crystal, system, theory, remark, conversion reaction energy [eV]
pristine MnO(100) surface, "reaction Mn* + AlCl3(g) → [1 Al in Mn's place, with 1 Cl adsorbed]* + MnCl2(g) at a top Mn atom (originally bonded to 5 O), 1.35 nm² supercell", rev-vdW-DF2//r2SCAN+rVV10, not checked against measurements, -1.13
bare r-GeO2(110) (r = rutile), "reaction Ge* + TiCl4(g) → [1 Ti in Ge's place]* + GeCl4(g) at a top Ge atom (originally bonded to 5 O), 1.43 nm² supercell", HSE06-D3(BJ)//r2SCAN+rVV10, not checked against measurements; sensitive to the slab's thickness, -0.84
pristine hexagonal La2O3(0001), "reaction La* + HfCl4(g) → [1 Hf in La's place, with 1 Cl adsorbed]* + LaCl3(g) at a top La atom (originally bonded to 6 O), 1.20 nm² supercell", ωB97M-V//r2SCAN+rVV10, not checked against measurements, -0.76